Relaxed structures from a DFT study of an As vacancy near the interface of pseudomorphic In0.5Ga0.5As on InP(001)

They can include metastable forms and reference structures, such as a clean host or a free molecule. Learned potentials proposed many of the starting structures, and made any amorphous part.

A periodic cell (As111Ga48In144P80, charge -2, net moment 1 μB), relaxed in HSE06:
383
Lattice="11.8138 11.8138 0 -11.8138 11.8138 0 0 0 35.5036" pbc="T T T"
As -1.518 13.345 0.743
As -1.523 1.544 0.761
As 1.539 4.321 0.758
As -7.425 7.449 0.753
As -1.524 7.444 0.772
As 4.38 7.458 0.754
As -4.361 10.222 0.755
As 1.557 10.227 0.769
As 7.455 10.226 0.759
As -7.439 13.363 0.759
As 4.396 13.353 0.766
As -4.366 16.134 0.754
As 1.553 16.126 0.753
As 7.463 16.124 0.769
As -1.522 19.266 0.755
As 1.546 22.038 0.757
In 0.002 5.865 2.222
In -5.903 11.786 2.194
In 0.02 11.797 2.207
In 5.932 11.789 2.22
Ga -2.943 14.726 2.221
Ga 2.974 14.742 2.249
In -5.901 17.706 2.199
In 0.017 17.695 2.193
In 5.923 17.696 2.202
Ga 2.967 20.644 2.243
In 0.005 23.596 2.206
Ga -2.946 8.836 2.253
Ga 2.983 8.844 2.263
Ga -8.862 14.747 2.251
Ga 8.877 14.73 2.268
Ga -2.938 20.651 2.251
As -1.579 16.207 3.648
As -1.575 4.394 3.728
As 4.311 4.436 3.683
As -4.297 7.334 3.698
As 1.6 7.347 3.683
As -7.496 10.332 3.683
As -1.591 10.346 3.687
As 4.36 10.321 3.721
As 10.232 10.327 3.696
As -10.214 13.243 3.692
As -4.31 13.248 3.675
As 1.624 13.245 3.698
As 7.54 13.223 3.72
As 4.334 16.235 3.689
As -4.297 19.149 3.683
As 1.62 19.142 3.679
In -5.908 8.832 5.149
In 0.007 8.849 5.141
In -5.912 14.741 5.137
In 5.932 14.735 5.148
In 0.022 14.755 5.146
Ga -2.935 17.654 5.131
In 0.012 20.625 5.145
In 0 2.866 5.21
Ga -2.941 5.87 5.192
Ga 2.955 5.895 5.173
In 5.991 8.85 5.207
Ga -8.865 11.78 5.182
Ga -2.952 11.804 5.177
Ga 2.995 11.792 5.189
Ga 8.885 11.752 5.237
Ga 2.977 17.69 5.182
As -4.292 4.376 6.645
As 1.584 4.41 6.623
As -1.58 7.379 6.624
As 4.325 7.381 6.615
As -10.213 10.284 6.62
As -4.328 10.325 6.62
As 1.593 10.322 6.622
As -7.503 13.28 6.62
As -1.585 13.294 6.619
As 4.381 13.25 6.65
As -4.328 16.218 6.605
As 1.612 16.212 6.631
As -1.55 19.078 6.554
As 4.326 19.179 6.633
As 7.632 10.233 6.738
As 10.274 13.171 6.736
Ga 2.937 2.936 8.1
In 0.001 5.893 8.1
Ga -2.958 8.854 8.089
Ga 2.969 8.858 8.094
In -5.926 11.797 8.104
In 0.007 11.816 8.087
In 6.009 11.774 8.118
Ga 8.875 14.699 8.132
Ga -2.943 14.783 8.095
Ga 2.996 14.751 8.086
In -5.922 17.695 8.084
In 5.916 17.688 8.087
In 0.092 17.762 8.127
Ga 2.896 20.593 8.136
Ga -2.679 20.545 8.215
In 0.023 23.436 8.264
As -7.54 10.34 9.546
As -1.595 10.341 9.55
As -4.321 13.294 9.543
As 1.592 13.301 9.549
As -1.596 16.286 9.535
As -4.343 19.172 9.524
As -1.591 4.422 9.566
As 4.299 4.418 9.556
As -4.326 7.386 9.552
As 1.595 7.384 9.555
As 4.331 10.34 9.553
As 7.605 13.199 9.64
As -10.223 13.287 9.574
As 4.309 16.251 9.566
As 1.388 19.409 9.676
In -1.065 21.454 10.286
Ga 2.861 17.827 10.92
In -0.004 2.945 11.046
Ga -2.96 5.911 11.016
Ga 2.958 5.913 11.029
In -5.94 8.876 11.001
In -0.001 8.866 11.017
In 5.938 8.869 11.018
Ga -2.962 11.824 11.016
Ga 2.958 11.824 11.008
In 5.942 14.742 10.995
In -5.915 14.765 11.022
In -0.015 14.803 10.995
Ga -2.969 17.775 11.025
Ga 9.099 11.715 11.127
Ga -8.932 11.774 11.072
As -1.583 19.444 12.242
As 1.341 22.057 12.239
As 1.562 16.315 12.439
As -4.343 4.462 12.488
As 1.586 4.45 12.495
As -1.59 7.387 12.486
As 4.328 7.394 12.485
As -4.338 10.354 12.476
As 1.583 10.356 12.482
As 7.454 10.39 12.514
As -7.51 13.283 12.481
As -1.589 13.303 12.473
As 4.303 13.317 12.477
As -4.327 16.266 12.475
As 4.267 19.222 12.454
As 10.233 13.367 12.593
In -0.044 17.907 13.786
Ga 2.823 20.765 13.786
Ga 2.955 2.958 13.936
In -5.952 5.95 13.933
Ga -2.968 8.877 13.923
Ga 2.952 8.874 13.93
Ga 8.836 8.869 13.879
In -11.754 11.793 13.907
Ga -2.955 14.801 13.917
Ga 2.921 14.824 13.894
Ga -2.966 3.022 13.972
In -0.003 5.92 13.974
In 5.907 5.917 13.969
In -5.918 11.835 13.967
In -0.007 11.835 13.958
In 5.871 11.847 13.979
As -1.583 16.332 15.317
As 4.306 4.424 15.422
As -4.337 7.428 15.406
As 1.592 7.424 15.423
As -7.567 10.332 15.355
As -1.605 10.333 15.411
As 4.282 10.341 15.432
As 10.201 10.347 15.374
As -10.224 13.321 15.415
As -4.307 13.336 15.41
As 7.482 13.346 15.424
As 1.584 13.351 15.399
As 4.286 16.255 15.401
As -4.315 19.242 15.408
As 1.567 19.277 15.358
As -1.609 4.463 15.456
Ga -8.864 11.833 16.842
Ga 8.858 11.828 16.831
In -0.024 14.846 16.836
Ga -2.955 17.746 16.831
Ga 2.913 17.768 16.809
In -0.009 2.962 16.896
Ga 2.949 5.921 16.86
Ga -2.974 5.954 16.872
In -5.958 8.896 16.857
In -0.01 8.882 16.903
In 5.901 8.882 16.894
Ga -2.961 11.837 16.851
Ga 2.926 11.846 16.856
In -5.908 14.782 16.904
In 5.882 14.799 16.897
In -0.028 20.71 16.866
As -4.391 4.547 18.344
As 1.526 4.533 18.343
As 4.369 7.312 18.342
As -10.292 10.444 18.327
As -4.398 10.443 18.319
As 1.519 10.452 18.347
As 7.436 10.45 18.335
As -7.445 13.212 18.341
As -1.533 13.25 18.306
As 4.355 13.225 18.342
As 10.265 13.214 18.338
As -4.366 16.355 18.331
As 1.519 16.369 18.319
As -1.541 19.131 18.329
As 4.346 19.131 18.318
As -1.546 7.326 18.356
In -0.007 0.014 19.931
In -2.966 2.971 19.887
In 2.949 2.966 19.893
In -5.933 5.935 19.928
In -0.009 5.921 19.939
In 5.907 5.921 19.934
In -8.877 8.88 19.883
In -2.977 8.892 19.891
In 2.945 8.878 19.891
In 8.852 8.876 19.885
In -5.912 11.828 19.939
In 5.897 11.831 19.932
In -0.018 11.853 19.926
In -2.957 14.785 19.888
In 2.932 14.797 19.881
In -0.012 17.744 19.93
P 1.466 1.508 21.397
P -1.48 4.421 21.396
P -4.451 7.422 21.393
P 1.465 7.418 21.397
P 7.375 7.418 21.397
P -7.385 10.327 21.395
P -1.482 10.345 21.389
P 4.431 10.331 21.396
P -4.437 13.325 21.395
P 1.462 13.333 21.395
P 7.369 13.325 21.395
P -7.378 16.235 21.395
P -1.474 16.239 21.395
P 4.422 16.242 21.392
P 1.464 19.232 21.396
P -1.476 22.142 21.395
In -2.965 5.92 22.845
In 2.95 5.917 22.848
In 2.945 11.829 22.846
In 8.854 11.824 22.847
In -0.006 2.963 22.885
In -5.917 8.873 22.89
In -0.011 8.879 22.877
In 5.902 8.871 22.886
In -8.866 11.823 22.85
In -2.96 11.829 22.856
In -5.91 14.777 22.887
In -0.007 14.782 22.89
In 5.896 14.782 22.881
In -2.958 17.731 22.852
In 2.943 17.734 22.852
In -0.007 20.685 22.887
P -4.43 4.445 24.344
P 1.481 4.443 24.345
P -1.486 7.387 24.341
P 4.424 7.383 24.347
P -10.334 10.35 24.349
P -4.429 10.352 24.349
P 1.477 10.353 24.344
P 7.387 10.351 24.347
P -7.389 13.289 24.348
P 4.421 13.292 24.346
P 10.329 13.289 24.346
P -4.426 16.257 24.35
P -1.484 13.293 24.352
P 1.479 16.259 24.352
P -1.483 19.197 24.351
P 4.421 19.197 24.351
In -0.003 0.004 25.821
In -2.958 2.958 25.816
In 2.951 2.958 25.819
In -5.911 5.911 25.821
In -0.004 5.914 25.814
In 5.904 5.911 25.822
In -8.864 8.865 25.824
In -2.957 8.865 25.82
In 2.949 8.866 25.816
In 8.857 8.865 25.821
In -5.91 11.819 25.824
In -0.002 11.819 25.822
In 5.903 11.819 25.818
In -2.956 14.773 25.826
In 2.95 14.772 25.822
In -0.004 17.725 25.826
P 1.477 1.477 27.297
P -1.474 4.431 27.292
P -4.43 7.383 27.297
P 1.476 7.384 27.294
P 7.383 7.383 27.299
P -7.381 10.337 27.301
P -1.474 10.337 27.298
P 4.432 10.337 27.295
P -4.43 13.29 27.302
P 1.477 13.29 27.3
P 7.383 13.29 27.295
P -7.381 16.243 27.298
P -1.474 16.243 27.303
P 4.433 16.244 27.299
P 1.477 19.197 27.302
P -1.474 22.151 27.298
In 0 2.952 28.77
In -2.952 5.903 28.77
In 2.953 5.905 28.772
In -5.905 8.857 28.775
In 0.001 8.857 28.771
In 5.906 8.858 28.772
In -8.86 11.812 28.775
In -2.952 11.81 28.777
In 2.955 11.81 28.773
In 8.86 11.812 28.772
In -5.907 14.765 28.775
In 0.001 14.763 28.778
In 5.908 14.764 28.772
In -2.954 17.718 28.777
In 2.955 17.717 28.776
In 0 20.672 28.775
P -1.477 1.478 30.246
P 1.485 4.417 30.246
P -1.476 7.381 30.244
P 4.428 7.384 30.247
P 1.487 10.321 30.247
P 7.393 10.323 30.247
P -7.385 13.291 30.249
P 4.431 13.289 30.247
P 7.395 16.229 30.245
P 1.486 22.137 30.249
P -7.382 7.382 30.25
P -4.419 10.321 30.252
P -1.476 13.287 30.253
P -4.422 16.23 30.251
P 1.488 16.228 30.251
P -1.477 19.197 30.25
In 0.003 5.898 31.708
In -2.946 8.845 31.745
In 2.957 8.851 31.746
In -5.903 11.804 31.708
In 0.007 11.799 31.712
In 5.912 11.805 31.708
In -8.859 14.759 31.744
In -2.95 14.756 31.747
In 2.961 14.755 31.746
In 8.865 14.758 31.744
In -5.905 17.712 31.709
In 0.005 17.711 31.709
In 5.914 17.708 31.708
In -2.95 20.666 31.745
In 2.958 20.664 31.745
In 0.003 23.619 31.707
P -1.464 4.437 33.2
P 4.439 4.439 33.201
P -4.425 7.344 33.201
P 1.476 7.35 33.202
P -7.37 10.344 33.201
P -1.456 10.332 33.203
P 4.444 10.345 33.2
P -10.338 13.257 33.2
P -4.43 13.254 33.203
P 1.484 13.252 33.201
P 7.387 13.256 33.2
P 4.45 16.246 33.202
P -1.463 16.25 33.201
P -4.429 19.164 33.2
P 1.48 19.161 33.201
P -1.463 22.159 33.2
In 0.003 2.936 34.661
In -2.945 5.886 34.712
In 2.955 5.893 34.708
In -5.898 8.841 34.657
In 0.013 8.839 34.677
In 5.916 8.848 34.662
In -8.857 11.798 34.706
In -2.945 11.786 34.698
In 2.967 11.798 34.711
In 8.867 11.798 34.708
In 0.011 14.749 34.657
In 5.921 14.749 34.667
In -5.905 14.752 34.66
In -2.947 17.704 34.706
In 2.965 17.701 34.703
In 0.007 20.658 34.659

A periodic cell (As111Ga48In144P80, charge -3), relaxed in HSE06:
383
Lattice="11.8138 11.8138 0 -11.8138 11.8138 0 0 0 35.5036" pbc="T T T"
As -4.345 10.217 0.743
As -1.515 13.348 0.739
As -1.517 1.54 0.765
As 1.545 4.32 0.755
As -7.42 7.446 0.752
As -1.517 7.44 0.767
As 4.382 7.458 0.754
As 1.554 10.23 0.762
As 7.459 10.226 0.763
As -7.431 13.364 0.756
As 4.401 13.352 0.768
As -4.363 16.136 0.753
As 1.557 16.129 0.753
As 7.468 16.122 0.77
As -1.519 19.268 0.759
As 1.551 22.038 0.76
In 0.005 5.859 2.223
In -5.882 11.786 2.179
In 0.021 11.799 2.208
In 5.939 11.79 2.229
Ga -2.936 14.731 2.224
Ga 2.977 14.743 2.249
In -5.896 17.707 2.204
In 0.025 17.7 2.201
In 5.928 17.693 2.205
Ga 2.973 20.642 2.247
In 0.012 23.594 2.219
Ga -2.937 8.831 2.252
Ga 2.977 8.845 2.257
Ga -8.857 14.746 2.253
Ga 8.882 14.728 2.275
Ga -2.933 20.655 2.262
As -1.577 16.215 3.65
As -1.561 4.383 3.729
As 4.317 4.435 3.682
As -4.285 7.328 3.696
As 1.601 7.346 3.677
As -7.465 10.329 3.659
As -1.586 10.343 3.685
As 4.347 10.324 3.709
As 10.238 10.325 3.707
As -10.201 13.242 3.692
As -4.3 13.249 3.67
As 7.551 13.219 3.728
As 1.621 13.251 3.697
As 4.338 16.232 3.689
As 1.62 19.149 3.689
As -4.295 19.151 3.687
In -5.896 8.828 5.146
In 0.008 8.842 5.144
In -5.899 14.741 5.138
Ga -2.919 17.67 5.145
In -0.003 2.841 5.228
Ga -2.933 5.857 5.191
Ga 2.949 5.89 5.172
In 5.973 8.853 5.195
Ga -8.83 11.771 5.161
Ga -2.945 11.804 5.177
Ga 2.989 11.794 5.187
In 5.937 14.732 5.151
In 0.024 14.764 5.152
Ga 2.983 17.691 5.184
In 0.021 20.638 5.178
Ga 8.906 11.76 5.262
As -4.274 4.359 6.646
As 1.59 4.401 6.619
As -1.575 7.369 6.626
As 4.317 7.377 6.609
As -10.159 10.298 6.593
As -4.319 10.324 6.619
As 1.591 10.321 6.621
As -7.489 13.283 6.613
As -1.583 13.299 6.62
As 4.369 13.254 6.645
As -4.323 16.224 6.603
As 1.604 16.229 6.637
As -1.566 19.104 6.583
As 4.346 19.17 6.629
As 7.597 10.238 6.717
As 10.33 13.127 6.77
In 0.004 5.874 8.102
Ga -2.954 8.848 8.089
Ga 2.964 8.852 8.095
In -5.92 11.797 8.104
In 0.007 11.818 8.089
In 5.991 11.774 8.116
Ga -8.862 14.749 8.108
Ga 8.901 14.664 8.122
Ga -2.939 14.794 8.101
Ga 2.99 14.758 8.083
In -5.947 17.675 8.083
In 5.931 17.674 8.083
In 0.099 17.795 8.149
Ga 2.907 20.587 8.126
Ga -2.792 20.533 8.234
In 0.1 23.343 8.336
As -7.53 10.34 9.543
As -4.316 13.298 9.543
As -1.596 16.301 9.539
As -4.397 19.131 9.535
As -1.588 4.403 9.567
As 4.296 4.414 9.564
As -4.321 7.38 9.553
As 1.59 7.375 9.556
As -1.594 10.34 9.55
As 4.318 10.338 9.555
As 7.578 13.204 9.636
As -10.188 13.292 9.556
As 1.587 13.307 9.551
As 4.316 16.245 9.562
As 1.41 19.427 9.7
In -1.24 21.638 10.096
Ga 2.873 17.829 10.897
In -0.004 2.9 11.032
Ga -2.958 5.897 11.013
Ga 2.947 5.899 11.036
In -5.939 8.872 11.001
In -0.003 8.86 11.018
In 5.918 8.86 11.025
Ga -2.96 11.827 11.018
Ga 2.951 11.826 11.01
In 5.935 14.74 10.994
In -5.908 14.77 11.028
In -0.015 14.818 10.997
Ga -2.957 17.802 11.041
Ga -8.927 11.775 11.079
Ga 8.986 11.685 11.153
As -1.552 19.504 12.186
As 1.364 22.026 12.229
As 1.56 16.334 12.438
As 1.57 4.428 12.492
As -4.342 4.453 12.49
As -1.593 7.379 12.487
As 4.308 7.386 12.494
As -4.336 10.353 12.476
As 1.576 10.355 12.485
As -7.498 13.285 12.487
As -1.589 13.311 12.473
As 4.289 13.323 12.483
As -4.32 16.272 12.478
As 4.271 19.221 12.458
As 7.385 10.38 12.566
As 10.213 13.332 12.577
In -0.069 17.942 13.754
Ga 2.836 20.787 13.791
Ga 2.953 2.951 13.936
In -5.949 5.95 13.927
Ga -2.968 8.874 13.922
Ga 2.938 8.867 13.936
Ga 8.843 8.855 13.854
In -11.747 11.765 13.877
Ga -2.954 14.809 13.922
Ga 2.906 14.836 13.89
Ga -2.959 3.003 13.961
In -0.009 5.905 13.972
In 5.904 5.914 13.969
In -5.912 11.836 13.971
In -0.011 11.839 13.958
In 5.825 11.847 14.011
As -1.578 16.344 15.313
As 1.568 19.278 15.348
As 4.3 4.422 15.425
As -4.335 7.425 15.409
As 1.579 7.414 15.428
As -7.55 10.334 15.371
As -1.608 10.335 15.414
As 10.195 10.343 15.364
As -10.232 13.309 15.406
As -4.302 13.339 15.415
As 7.473 13.343 15.424
As 1.578 13.355 15.403
As 4.284 16.257 15.4
As -4.315 19.242 15.405
As -1.616 4.453 15.457
As 4.249 10.334 15.458
Ga -8.865 11.834 16.839
Ga 8.855 11.823 16.82
In -0.029 14.856 16.833
Ga -2.96 17.746 16.826
Ga 2.908 17.772 16.799
In -0.009 2.953 16.887
Ga -2.976 5.949 16.87
Ga 2.944 5.917 16.862
In -5.948 8.895 16.866
In -0.017 8.879 16.904
In 5.899 8.879 16.888
Ga -2.96 11.841 16.855
Ga 2.905 11.848 16.87
In -5.91 14.783 16.902
In 5.877 14.801 16.894
In -0.029 20.709 16.851
As -4.397 4.548 18.346
As 1.519 4.528 18.344
As 4.363 7.313 18.344
As -10.297 10.444 18.324
As -4.393 10.446 18.328
As 7.43 10.45 18.333
As -7.449 13.215 18.344
As 4.348 13.228 18.344
As 10.259 13.212 18.335
As -1.533 13.256 18.311
As -4.37 16.356 18.333
As 1.518 16.374 18.319
As -1.544 19.135 18.325
As 4.343 19.132 18.318
As -1.552 7.324 18.36
As 1.502 10.451 18.36
In -0.01 0.014 19.926
In -2.969 2.97 19.882
In 2.945 2.967 19.892
In -5.937 5.938 19.928
In -0.012 5.919 19.938
In 5.902 5.922 19.932
In -8.88 8.883 19.878
In -2.977 8.892 19.896
In 2.941 8.879 19.892
In 8.849 8.877 19.879
In -5.915 11.831 19.938
In 5.892 11.832 19.928
In -0.028 11.857 19.934
In -2.962 14.788 19.888
In 2.927 14.801 19.88
In -0.016 17.749 19.925
P 1.461 1.508 21.397
P -1.484 4.421 21.398
P -4.455 7.422 21.397
P 1.461 7.418 21.399
P 7.372 7.42 21.397
P -7.389 10.329 21.395
P -1.487 10.346 21.399
P 4.426 10.333 21.398
P -4.44 13.327 21.399
P 1.458 13.337 21.398
P 7.365 13.326 21.395
P -7.382 16.237 21.398
P -1.477 16.243 21.396
P 4.418 16.244 21.395
P 1.461 19.236 21.395
P -1.481 22.143 21.394
In -2.968 5.921 22.845
In 2.947 5.919 22.849
In -8.869 11.825 22.849
In 2.942 11.832 22.845
In 8.851 11.826 22.844
In -2.961 17.735 22.849
In -0.01 2.964 22.884
In -5.921 8.876 22.889
In -0.012 8.88 22.88
In 5.899 8.873 22.883
In -2.965 11.832 22.86
In -5.913 14.78 22.888
In -0.011 14.787 22.89
In 5.893 14.783 22.879
In 2.94 17.738 22.851
In -0.01 20.688 22.884
P -4.434 4.446 24.346
P 1.477 4.444 24.346
P -1.489 7.388 24.343
P 4.421 7.385 24.348
P -10.337 10.352 24.349
P 1.476 10.355 24.346
P 7.384 10.353 24.347
P -7.393 13.291 24.349
P 4.418 13.295 24.347
P 10.326 13.29 24.347
P -4.433 10.354 24.353
P -1.486 13.297 24.355
P -4.428 16.26 24.351
P 1.476 16.263 24.353
P -1.486 19.2 24.35
P 4.417 19.2 24.352
In -0.006 0.007 25.82
In -2.96 2.96 25.816
In 2.949 2.96 25.82
In -5.913 5.914 25.82
In -0.006 5.915 25.815
In 5.902 5.914 25.822
In -8.867 8.868 25.823
In -2.959 8.867 25.82
In 2.948 8.868 25.817
In 8.855 8.868 25.82
In -5.913 11.822 25.826
In -0.004 11.822 25.822
In 5.901 11.821 25.817
In -2.959 14.776 25.826
In 2.948 14.775 25.821
In -0.006 17.73 25.825
P 1.475 1.478 27.298
P -1.476 4.432 27.293
P 4.431 4.432 27.298
P -4.432 7.385 27.298
P 1.475 7.385 27.294
P 7.382 7.386 27.299
P -7.384 10.339 27.302
P -1.476 10.339 27.298
P 4.431 10.339 27.295
P 10.338 10.339 27.299
P -4.432 13.293 27.303
P 1.476 13.293 27.3
P 7.382 13.292 27.295
P -1.476 16.247 27.304
P 4.431 16.246 27.299
P 1.475 19.2 27.302
In -0.002 2.954 28.771
In -2.953 5.904 28.771
In 2.952 5.908 28.773
In -5.907 8.859 28.775
In 0 8.859 28.772
In 5.906 8.862 28.773
In -8.862 11.814 28.776
In -2.953 11.813 28.777
In 2.955 11.814 28.773
In 8.859 11.814 28.773
In -5.908 14.768 28.776
In 0.001 14.767 28.777
In 5.908 14.766 28.772
In -2.955 17.722 28.778
In 2.954 17.721 28.776
In -0.001 20.675 28.776
P -1.478 1.479 30.247
P 1.485 4.418 30.246
P -1.476 7.382 30.244
P 4.428 7.386 30.247
P -4.419 10.323 30.25
P 1.489 10.323 30.244
P 7.393 10.325 30.248
P -7.386 13.293 30.25
P 4.432 13.291 30.246
P 7.395 16.229 30.245
P 1.486 22.139 30.25
P -7.383 7.384 30.25
P -1.475 13.29 30.252
P -4.422 16.233 30.251
P 1.488 16.231 30.251
P -1.478 19.2 30.251
In 0.003 5.899 31.71
In -2.946 8.846 31.744
In 2.958 8.854 31.747
In -5.903 11.806 31.709
In 0.01 11.803 31.709
In 5.913 11.807 31.711
In -8.859 14.761 31.746
In -2.949 14.76 31.747
In 2.963 14.758 31.746
In 8.865 14.759 31.746
In -5.904 17.716 31.711
In 0.005 17.714 31.711
In 5.914 17.709 31.709
In -2.95 20.669 31.748
In 2.958 20.666 31.747
In 0.003 23.621 31.71
P -1.462 4.437 33.201
P 4.441 4.441 33.199
P -4.423 7.344 33.199
P 1.478 7.352 33.199
P -7.369 10.345 33.201
P -1.453 10.334 33.194
P 4.446 10.346 33.2
P -10.336 13.257 33.2
P -4.428 13.256 33.199
P 1.486 13.255 33.199
P 7.389 13.257 33.202
P 4.452 16.247 33.201
P -1.462 16.253 33.2
P -4.428 19.166 33.202
P 1.481 19.163 33.201
P -1.462 22.16 33.202
In 0.004 2.935 34.666
In -2.945 5.886 34.714
In 2.958 5.895 34.708
In -5.897 8.841 34.658
In 0.012 8.84 34.673
In 5.918 8.851 34.666
In -8.854 11.799 34.711
In -2.937 11.79 34.692
In 2.969 11.801 34.713
In 8.87 11.799 34.714
In -5.902 14.755 34.66
In 0.014 14.754 34.658
In 5.922 14.751 34.67
In -2.944 17.709 34.71
In 2.967 17.702 34.705
In 0.01 20.66 34.666
